Simulation summary

We ran DFT (r2SCAN) on Ca₃Sr₂C₃P₂ (Pnma, no. 62) and found that its net magnetization is 0.00 μ_B/atom.
We ran DFT (r2SCAN) on Li₃OCl (Pm3̄m, no. 221) and found that its net magnetization is 0.00 μ_B/atom.
When GeSe (Cc, no. 9) is calculated with optB86b-vdW, the net magnetization is 0.00 μ_B/atom.
We ran r2SCANh on Al₈In₈Cu₁₆GeS₃₁ (P1, no. 1) and found that its net magnetization is 0.00 μ_B/atom.
We ran hybrid DFT (HSE06) on CuK₂SbSe₄ (I4̄, no. 82) and found that its net magnetization is 0.00 μ_B/atom.
We ran DFT (r2SCAN) on W₂HfC₂ (R3̄m, no. 166) and found that its net magnetization is 0.00 μ_B/atom.
When Bi₈Nb₁₆Ta₂₈Cs (Cmmm, no. 65) is calculated with DFT (r2SCAN), the net magnetization is 0.00 μ_B/atom.
We ran DFT (r2SCAN) on ordered Cs₀.₅Li₀.₅Mg₃B₇F₂₈ (P3̄, no. 147) and found that its net magnetization is 0.00 μ_B/atom.
When Ca4ZrN4 (P-43m) is calculated with r2SCANh, the net magnetization is 0.00 μ_B/atom.
We ran DFT (r2SCAN) on Ga₁₂TlAs₁₃ (R3, no. 146) and found that its net magnetization is 0.00 μ_B/atom.
We ran DFT (r2SCAN) on SnGaNi (P4/nmm, no. 129) and found that its net magnetization is 0.00 μ_B/atom.
We ran DFT (r2SCAN) on Ti7CuAl4 (Pm) and found that its net magnetization is 0.24 μ_B/atom.